Calculated properties

At the HISS+SOC level, a freestanding sheet of NiCo$_{2}$Te$_{6}$ (No. 162) (2 ML) shows a vacuum work function of 5.22 eV.

According to LDA, a film, in (110) orientation, of AlPt$_{2}$Mn (ca. 12 Å thick, outermost aluminum exchanged for indium) has a vacuum work function of 4.53 eV.

At the r²SCAN level, a film, in (001) orientation, of SnZr$_{3}$ (~10 Å thick) shows a vacuum work function of 4.09 eV.

At the HSE06 level, the (10-10) surface of Y3RhGa3Sn2 (P-62m) (6.2 Å film) shows a vacuum work function of 3.71 eV.

According to HSE06, the (100) surface of Pd2Ge (I4/mmm) (13.9 Å film) has a vacuum work function of 4.67 eV.

At the HSE06 level, a (110) slab of PtRuP (No. 216) (15.7 Å slab) shows a vacuum work function of 4.94 eV.

According to r²SCAN, a (010) slab of NbTa$_{2}$Sc$_{3}$C$_{6}$ (No. 12) (14.3 Å slab) has a vacuum work function of 3.76 eV.

According to PBEsol, a (010) slab of Au$_{5}$Pd$_{6}$Fe (No. 65) (17.9 Å slab) has a vacuum work function of 5.30 eV.

According to PBEsol, a (11$\bar{2}$0) slab of PtCo (No. 160) (5.3 Å slab) has a vacuum work function of 5.03 eV.

According to r2SCAN+SOC, a (11$\bar{2}$0) slab of Hf$_{4}$C$_{2}$AsSe (No. 187) (6.8 Å slab) has a vacuum work function of 3.85 eV.

According to LDA, a (0001) slab of NiIr$_{4}$ (No. 166) (10.7 Å slab) has a vacuum work function of 5.75 eV.

According to MS-B86bl, a (110) slab of Al$_{5}$AuRu$_{4}$ (No. 123) (8.6 Å slab) has a vacuum work function of 4.68 eV.

According to PBEsol, a (11$\bar{2}$0) slab of CuAgCo$_{2}$ (No. 160) (5.2 Å slab) has a vacuum work function of 4.40 eV.

At the r²SCAN level, a (100) slab of SnMg$_{7}$ (No. 139) (4.5 Å slab) shows a vacuum work function of 3.71 eV.

At the HSE06 level, a (10$\bar{1}$0) slab of Zr$_{6}$CN$_{2}$ (No. 162) (4.9 Å slab) shows a vacuum work function of 2.91 eV.

At the HSE06 level, a (10$\bar{1}$0) slab of Ir$_{3}$HfCa$_{2}$ (No. 194) (4.9 Å slab) shows a vacuum work function of 2.77 eV.